Computed values

[PBEsol ΔSCF on r2SCAN geometries] aluminium nitride, Sc atom occupying an Al lattice site next to an O atom occupying a N lattice site, charge -1, atom: Sc with 3 N at 2.06 to 2.21 Å and 1 O at 2.08 Å, part of the defect (remark: such values missed their lab check, which had only other elements): Sc 2p core-level shift with respect to Sc_Al in the 0 charge state = -1.32 eV
[HSE06 ΔSCF on r2SCAN geometries] 4H-carborundum (P6_3mc, no. 186), Sc atom occupying a Si lattice site next to a B atom occupying a Si lattice site, 4H polytype, charge 0, on the Si site with 4 C at 1.88 to 1.89 Å, atom: Sc with 5 C at 2.11 to 2.90 Å, part of the defect (remark: such values missed their lab check, which had only other elements): Sc 2p core-level shift with respect to Sc_Si in the -1 charge state = 1.37 eV